Computed values

Ti3Ni3PtSb4 (Cm) by BEEF-vdW => theoretical bandgap 0.42 eV
C6H4F8N2O6 (P-1) by r2SCAN+rVV10 => theoretical bandgap 4.79 eV
hexagonal CaLaScCu$_6$ (#191) by HSE (remark: doubtful: it includes the strain energy of another functional's geometry) => E$_{form}$ -0.08 eV atom⁻¹
monoclinic AuCl$_3$ (#14) by r2SCAN+D3(BJ) => 50th-percentile optical transition energy 4.519 eV
hexagonal YHgPb (#186) by HSE => E$_{form}$ -0.41 eV atom⁻¹
trigonal LaNiO$_6$Cl (#149) by r2SCAN+rVV10 (remark: not the ground state) => cell volume per atom 11.8 Å³ per atom
CaYSe2 (P63/mmc) by SevenNet-l3i5 (machine-learned potential) => incompressibility 53 GPa
trigonal RaIrPtO$_6$ (#163) by GAM => near-Fermi-level density of states (DOS, window half-width ≈ 0.4 eV) 0.360 states/eV per atom, DOS spin polarization near E$_F$ -11.80 %, maximum local spin moment 1.253 Bohr magnetons
tetragonal TiCo$_4$Pt$_3$ (#139), P = 9 GPa by GGA-PBEsol => cell volume per atom 12.2 Å³ per atom
tetragonal MnFe$_5$Co$_2$ (#139) by MEAM (force field) => incompressibility 194 GPa
PtCuAl2 (Imm2) by MACE-MPA-0 (machine-learned potential) => E$_{form}$ -0.52 eV atom⁻¹
InAl5As4Bi2 (P3m1) by GGA-PBEsol => second-order elastic constant C$_{33}$ 101.3 GPa, second-order elastic constant C$_{44}$ 17.01 GPa, Poisson's ratio from the Hill-averaged bulk and shear moduli 0.334, longitudinal acoustic velocity (polycrystalline average) 4.071 km/s, transverse acoustic velocity v$_T$ in polycrystalline form 2.033 km/s, Debye temperature (elastic) 227.9 K
hexagonal FeGe (P6/mmm), +2.4% uniaxial strain along [11-20], other dimensions held by AM05 => near-Fermi-level density of states (DOS, window half-width ≈ 0.2 eV) 0.905 states/eV per atom, DOS spin polarization near E$_F$ -57.75 %, maximum local spin moment 1.451 Bohr magnetons [experiment: unstrained FeGe (hexagonal, P6/mmm): ordered moment 1.67 μB (for Fe, 4.2 K)]
tetragonal Ca$_2$AuCu$_4$As$_3$ (#115), -1.2% biaxial strain parallel to (001) by PET-OMAD-S (machine-learned potential) => E$_{strain}$ 1.495 meV/atom, mean in-plane stress (negative in compression) -1.193 GPa
Co3Ni5 (I-4m2), on the lattice of Rh3Ni5 by HSE => theoretical bandgap 0.00 eV
B2 CoGa by HISS => theoretical bandgap 0.00 eV
VCr2MgB4 (Pmmm) by LDA => near-Fermi-level density of states (DOS, window half-width ≈ 0.2 eV) 0.436 states/eV per atom
hexagonal Cr$_4$AuGeC$_2$ (#187) by HSE => E$_{form}$ 0.54 eV atom⁻¹
tetragonal BaMn$_2$Pb$_2$ (#139) by r²SCAN => near-Fermi-level density of states (DOS, window half-width ≈ 0.2 eV) 0.265 states/eV per atom, maximum local spin moment 4.155 Bohr magnetons
trigonal MoPd$_3$Si$_5$ (#156), keeping the MoNi$_3$Si$_5$ lattice by AM05 => near-Fermi-level density of states (DOS, window half-width ≈ 0.2 eV) 0.401 states/eV per atom
Pt4AuNi5 (P4/mmm) by HSE => near-Fermi-level density of states (DOS, window half-width ≈ 0.2 eV) 0.328 states/eV per atom, DOS spin polarization near E$_F$ -38.39 %, maximum local spin moment 1.261 Bohr magnetons
orthorhombic InGa$_2$Sc$_3$N$_6$ (#38), -1% biaxial strain parallel to (001) by r²SCAN => cell volume per atom 12.8 Å³ per atom
KNbS3 (Amm2) by GGA-PBEsol => E$_{form}$ -1.02 eV atom⁻¹
cubic Ti$_6$ZnGa (#200), +3% biaxial strain parallel to (001) by r²SCAN => cell volume per atom 16.8 Å³ per atom
rhombohedral TiSiC$_2$ (#160), R3m ordered phase, 38% dissimilar pairs by HSE (remark: doubtful: it includes the strain energy of another functional's geometry) => energy relative to the R3m ordering with 25% unlike pairs 24.26 meV/atom
Nb2Mo3 (R-3m) by MACE-MPA-0 (machine-learned potential) => E$_{form}$ -0.11 eV atom⁻¹
orthorhombic Sc$_2$Fe$_4$SiGeC$_2$ (#38) by PET-OMat-S (machine-learned potential) => cell volume per atom 12.5 Å³ per atom
monoclinic C$_2$H$_{12}$B$_2$N$_2$ (#14), P = 6 GPa by ωB97X => theoretical E$_g$ (direct) 13.15 eV
rhombohedral Ga$_3$Al$_2$PSb$_4$ (#160), uniaxially strained by -3.6% along [11-20], zero transverse strain by r²SCAN => theoretical bandgap 0.00 eV
tetragonal Ca$_4$SbS$_2$Cl (#139), keeping the Ca$_4$AsS$_2$Cl lattice by r²SCAN => incompressibility 61 GPa
orthorhombic BaCaCd$_4$As$_4$ (#65) by r²SCAN => theoretical density 6.036 g/cc, average nearest-neighbor distance 2.920 Å, lattice parameter along the a axis 6.067 Å, b-axis length 13.91 Å, unit-cell edge length c 6.041 Å, average nearest-neighbor distance at the 8-coordinate Cd site 2.908 Å
monoclinic V$_5$NiGe$_4$ (#6) by r²SCAN => near-Fermi-level density of states (DOS, window half-width ≈ 0.2 eV) 0.633 states/eV per atom